DFT results

formula, space group, system, method, remark, result
V_O with 2 added H near the a-Al₂O₃/a-SiO₂ interface, -, "depth in a-SiO₂ = 0.5 Å, relative to interface 1", HISS, one site in one model; includes a wider rearrangement of the stack; not checked against measurements, "E_reaction (passivation, H₂ reservoir) at E_F = E_midgap of amorphous Al₂O₃, negative for exothermic -0.89 eV"
aqueous-phase [Ba(C₂H₅O₇P₂)(H₂O)₆]−, -, "tricapped trigonal prismatic, singlet, ligand bound by 3 phosphoryl O, protonated at alcohol O and phosphoryl O; ligand, in any protonation state: 1-hydroxyethane-1,1-diphosphonate", B3LYP-D4/C-PCM with 12 explicit outer waters, -, d_av(Ba–O_phosphoryl) 2.826 Å; mean Ba–O(water) bond distance 2.961 Å; number of solute–H···OH₂ hydrogen bonds to the outer waters 9; number of hydrogen bonds accepted from outer-sphere water molecules 10
atomic hydrogen adsorbed on ruthenium (101̄5) with CO preadsorbed at 5.9 per nm², -, 1.69 nm² surface supercell, r2SCAN+rVV10//rev-vdW-DF2, the same calculation in rev-vdW-DF2 missed its lab check on clean surfaces; the clean surface's cell may differ in width, weakening of adsorption relative to the clean surface (positive if weaker) 0.03 eV
InP, F4̄3m, "Sn on In's site at the P core of the 30° Shockley partial, Burgers vector 1/6⟨112⟩, line along ⟨110⟩, glide plane (111), core structure: glide set, with its core atoms paired along the line, one defect per 16.7 Å of line", HSE06 on r2SCAN geometries, "not checked against measurements; includes the potential of a charged line, which depends on the cell", Fermi level above the bulk VBM at which the defect at the core changes between charge states +1 and -1 1.04 eV
"hydroxylated α-Al₂O₃(0001), with 15.3 bridging OH per nm²", -, "reaction O-H* + Ge2H6 → O-GeH3* + GeH4 (first ligand exchange; GeH3 = germyl), 1.37 nm² surface cell", r2SCAN+rVV10, -, "E_HOMO (slab, vs. vacuum, before reaction) -5.57 eV; E_LUMO − E_vac of the slab before reaction -0.60 eV; highest occupied level of the slab relative to the vacuum level after the reaction and removal of any gaseous product -5.64 eV; vacuum-referenced LUMO level of the slab after the step and desorption of any gaseous product -0.77 eV"
amorphous HfO₂ surface carrying 6.7 × 10¹⁴ OH/cm², -, "band of the Hf-O stretch of OH bonded to two Hf (mixed with the Hf-Cl stretch of Cl bonded to Hf; the lower in wavenumber of 2 such; one mode per cell) at the reacting site after the step O-HfCl3* + H2O → O-HfCl2(OH)* + HCl (earlier: HfCl4 binds at O-H and loses Cl as HCl), 1.2 nm² supercell", GGA-PBEsol, "not checked against measurements; one small patch, and a learned potential made the glass; the product may have lower forms; less sure, as it couples to atoms that were held; rough, from few k-points", "infrared intensity per cell, sum of the two in-plane polarizations 27 km/mol"
wurtzite ZnO, P63mc, "interstitial Fe, charge +3, 5 unpaired electrons, no free-carrier scattering, 1e20 defects/cm³", HSE06 (partly with r2SCAN force constants) + T-matrix and Boltzmann transport, the same calculation in r2SCAN missed its lab check on dopants that give free carriers; the defect's scattering is probably a little low; leaves out scattering by the defect's spin or reorientation, average phonon-defect scattering rate at 1.5 THz 80 ns⁻¹; average phonon-defect scattering rate at 2 THz 130 ns⁻¹; average phonon-defect scattering rate at 3 THz 120 ns⁻¹; average phonon-defect scattering rate at 4 THz 150 ns⁻¹
GaAs, -, "Ga_As-N_As associate, charge -2, Cs symmetry, local vibrational mode: the 2nd highest of 3", HSE06 at r2SCAN's lattice, -, harmonic wavenumber for a supercell of 64 lattice sites with single-k-point sampling 456 cm⁻¹
bare monoclinic ZrO2(-111), -, "O atom (bonded to C, and to Zr of the surface; one of 2 alike) of intact adsorbed CO2, coverage 0.75 per nm²", r2SCAN on r2SCAN+rVV10 geometries, -, "ground-state QTAIM charge of O -1.23 e; Q_Bader of O (final state, incl. core-hole charge) -0.71 e; number of electrons gained by the adsorbate on core-hole formation from Bader analysis, which overestimates the charge transfer 0.37; peak-to-peak variation of the initial-state oxygen 1s shift among like atoms 0.11 eV"
rutile TiO₂, P4₂/mnm, "Ta_Ti, charge 0, spin 1/2, about C2v symmetry, nucleus: Ti with 6 O at 1.92 to 2.00 Å, 3.56 Å from the atom with the most spin, mean of 2 alike", DD-PBE0 on HSE06 geometries, "hardly checked against measurements for such a metal; the defect's images may have set the spin's place; the orbital term is left out, and may be large", A_dip(⁴⁷Ti) (A∥ = A_iso + 2A_dip) -0.42 MHz
bare zinc-blende ZnS(110), -, "surface Zn atom (bonded to 3 S, and to O of the adsorbate; 0.3 Å below the adsorbate-free surface's top heavy atom; one of 2 alike) beside intact adsorbed MoO2Cl2, adsorbate coverage of 0.82 per nm²", PBEsol ΔSCF on r2SCAN+rVV10 geometries, "its lab check passed, but had no case like this; its calibration, in a metal, may not carry over", "Zn 2p3/2 BE (vs. E_vac of the adsorbate-free surface, one-point calibration to experiment) 1027.08 eV"
ZnSe, -, "v_Se-v_Se associate, charge +2, atom: Zn with 3 Se at 2.36 to 2.38 Å, 3.1 Å from the defect", PBEsol ΔSCF on r2SCAN geometries, "such values missed their lab check, which had only other elements", binding-energy shift of the Zn 2p photoemission peak from its position in the defect-free material 1.12 eV
"rearranged form of fluorinated hexagonal La₂O₃(0001), with F, after replacing 5.0 O per nm² by 2 F each", -, "reaction O(surface) + 2 HF(g) → 2 F(surface) + H2O(g), surface unit cell of 1.20 nm²", HSE06//r2SCAN+rVV10, not checked against measurements, mean energy of reaction for building up this coverage from zero -2.21 eV; mean ΔE_rxn from 3.3 nm⁻² up to this coverage -2.38 eV
transition state of the gas-phase reaction MoCp2 + Si(OH)(NH2)3 → MoH(OSi(NH2)3)Cp2, -, triplet path; second reactant: a molecular model of a silanol on nitride; surface modeled: silicon nitride, ωB97X-D3(BJ), -, absolute value of the imaginary frequency 744 cm⁻¹; bond length d_Mo–N of the additional bond between the two reacting species 2.97 Å; order of the additional molybdenum-nitrogen bond between the two reacting species from Mayer analysis 0.12; overall charge on the first reactant's atoms by Hirshfeld (stockholder) partitioning 0.44 e; excess of spin-up over spin-down electrons on the first reactant's atoms 1.80
an extra Ag atom in amorphous Si4O5N2, -, "charge 0, mean over cells' lowest sites", DD-PBE0 on r2SCAN geometries, not checked against measurements; a learned potential made the glass; charge or spin leaves the guest in some cells, solution energy relative to an isolated Ag atom -0.63 eV
"decomposition of SiCl₄* to SiCl₃* + Cl* on Ru/Si-terminated RuSi(110) in the CsCl structure type, preloaded with 12.3 O/nm²", -, 0.97 nm² surface supercell, harmonic transition-state theory on optB88-vdW//rev-vdW-DF2, "the same calculation in rev-vdW-DF2 missed its lab check on clean surfaces' barriers; the surface itself rearranges; the layer rearranges into a lower form than its reference; an adsorbed state may be short-lived; the layer has a lower arrangement that the search missed; counts from the reactant's rearranged layer; the search may have missed a lower arrangement of the layer; may include a further rebuilding of the surface; only an estimate, as no saddle converged; may be too fast, as any rise to the separated fragments isn't counted; DFT didn't follow the whole path", log10 of the forward rate constant in s⁻¹ at 200 °C -9.7; log10 of the forward rate constant in s⁻¹ at 300 °C -5.7; log10 of the forward rate constant in s⁻¹ at 400 °C -3.0
reaction [Ge(OH)₄] + C₆H₅NO₂ ⇌ [Ge(C₆H₄NO₂)(OH)₃(H₂O)] in aqueous solution, -, "ligand, in any protonation state: picolinate", LC-ωPBE-D3(BJ)/SMD//B3LYP-D4 with no outer waters, "not checked against measurements, and ωB97M-V/SMD's mean absolute error on binding constants is 9.3 log units", base-10 logarithm of the equilibrium constant at 25 °C -2.7
amorphous Si₃N₄ with surface NH₂ (4.3 nm⁻²) and NH (4.3 nm⁻²), -, "band of the antisymmetric deformation of CH3 bonded to Si (6 modes per cell) at the reacting site after the step N-H* + SiMe3(NMe2) → N-SiMe3* + HNMe2, 1.2 nm² supercell", r2SCAN+rVV10, "such values missed their lab check in r2SCAN+rVV10; one small patch, and a learned potential made the glass; the product may have lower forms", lowest harmonic normal-mode frequency within the band 1428 cm⁻¹; harmonic wavenumber of the highest mode in the band 1458 cm⁻¹
clean TiN(100), -, "Ga atom (in C2H6Ga; bonded to 2 C, and to N and Ti of the surface) of the adsorbed product of the step GaMe3 → GaMe2* + Me*, adsorbate coverage of 0.86 per nm²", RPBE ΔSCF on r2SCAN+rVV10 geometries, "its lab check passed, but had no case like this; the program warned about the relaxation's electronic state; its calibration, in a metal, may not carry over; the product may have lower forms", "Ga 2p3/2 BE (vs. E_F, one-point calibration to experiment) 1116.20 eV"
α-MoO₃, Pnma, "Br_O, substitutional on Wyckoff letter c (multiplicity 4), molybdenum coordination number 1, mean neighbour distance 1.67 Å", DD-RSH-CAM, a lower state may be missing; the carriers may be the host's own; a charge may not be stable; this method missed its lab check on levels, "spectral width of the emission at T = 300 K (h⁺ capture, initial q = 0) 0.59 eV"
amorphous Ga-Zn oxide (Ga:Zn = 1:2), -, "Zn atom (bonded to 4 O; to 5 O without the defect; 2.42 Å from the defect) at an O vacancy (charge +2; the missing O was bonded to 1 Ga and 3 Zn; nearest metals Ga at 2.1 Å, Zn at 2.3 Å, Zn at 2.4 Å, Zn at 2.5 Å and Zn at 3.2 Å)", r²SCAN, "not checked against measurements; a learned potential made the glass; without the cell's charged background, about 0.2 eV higher per unit of positive charge; with the core hole its sign may differ", "Zn 1s binding energy shift without final-state effects, relative to the Zn average in the defect-free film 0.18 eV; defect-induced initial-state shift in the Zn 1s binding energy of the same atom 0.70 eV"
short-circuited Mo(110)/ZrO₂(001)/Mo(110) capacitor with a polar Pca2_1 film, -, "8 cation planes thick, bcc Mo strained to fit the film, abrupt single-domain model, polarization counted from cubic fluorite, with 1/2 N added for each outermost cation at its top interface, at the top electrode", r2SCAN+rVV10, this method missed its lab check; includes any change in the interface's bonding, change in electron Schottky barrier height on polarization reversal (P away from minus toward the electrode) 0.68 eV; λ_eff of the electrode/film interface 0.062 Å
α-quartz GeO₂, P3₁21, "N_O-Y_Ge associate, charge 0, spin 1, about C1 symmetry, nucleus: O with 2 Ge at 1.75 Å, 3.17 Å from the atom with the most spin", HSE, -, ¹⁷O A-tensor eigenvalue of smallest magnitude -2.22 MHz; oxygen-17 hyperfine interaction tensor eigenvalue with the middle absolute value -2.27 MHz; ¹⁷O A-tensor eigenvalue of largest magnitude -4.93 MHz; core correction A_1c to the ¹⁷O Fermi-contact hyperfine coupling 0.46 MHz
SiHCl3 adsorbed on Ni-terminated δ-Ni2Si(100) (axes b < a < c) precovered with 22.9 Ni per nm², -, 1.05 nm² surface supercell, rev-vdW-DF2, this method missed its lab check on clean surfaces; an adsorbed state may be short-lived; it may split as it lands, E_ads (negative if bound) -0.98 eV